a-In-Ga-O (cation ratio In:Ga = 1:5), Ga atom (bonded to 4 O at 1.79 to 2.00 Å), quenched sample no. 4, free of defects | r2SCAN with semicore states (remark: such values missed their lab check; a learned potential made the glass) | ⁷¹Ga NMR quadrupolar coupling parameter C_Q: -29.3 MHz